Within vdW-DF-cx, Ge2Br in P-3m1 is found to have an energy of formation of -0.22 eV per atom.
Cs4Br3Cl9 in Pm was studied in r²SCAN+rVV10, where its density equals 3.37 g/cm³, its energy above competing phases equals 8 meV/atom and its cohesive energy equals 2.54 eV/atom.
Within RPBE, Li6Ba2Au in P4mm (compare: mixture) is found to have a band gap in RPBE of 0.00 eV.
Within DFT-r2SCAN, LaNiIrAl5 in Imm2 is found to have a phonon-limited resistivity at 300 K along the best direction of 13.09 μΩ cm, a ratio of the highest to the lowest resistivity by direction of 1.80, a phonon-limited resistivity at 77 K by Ziman's formula in r2SCAN of 2.53 μΩ cm, a rise of the phonon-limited resistivity with temperature at 300 K in r2SCAN of 0.371 % per K, a Drude lifetime of the electrons at 300 K in r2SCAN of 14.1 fs and a plasma energy in r2SCAN of 4.50 eV.
Within DFT-PBEsol, B2 LuAu in Pm-3m is found to have a logarithmic mean energy of the phonons that couple of 6.6 meV, a London penetration depth without defects of 40 nm, a coherence length without defects of 2863 nm and a product of λ and the phonons' mean square energy of 29 meV².
Mg2PtGe in P63/mmc was studied in DFT-r2SCAN, where its net moment equals 0.00 μB per atom.
ZrSe2S in P21/m was studied in HSE06+D3, where its calculated least direct gap equals 1.18 eV, its density equals 5.48 g/cm³ and its energy above competing phases equals -13 meV/atom.
Within r²SCAN+rVV10, Ba2Cu2HfSe5 in C2/m is found to have a volume of 24.6 Å³ per atom.
Li4MoO5 in Cc was studied in DFT-r2SCAN, where its energy of formation equals -2.27 eV per atom.
Within DFT-PBE, TiNb2C in I4/mmm (wavelength: 450, thickness: 10) is found to have a least plasma energy over polarisations of 3.34 eV, a reflectance at 450 nm of 53 %, a plasmonic quality −ε1/ε2 at 450 nm of 0.00, a lightness L* of 77, a redness a* of 1 and a yellowness b* of -3.
Within DFT-r2SCAN, Ra2BaI3F3 in Pmmn (remark: without LO-TO splitting) is found to have a top optical phonon of 240 cm⁻¹.
Within r²SCAN+rVV10, B1 InSe is found to have a calculated band gap of 0.00 eV. In experiments on InSe (phase not stated), the band gap is 1.2 eV (approximate).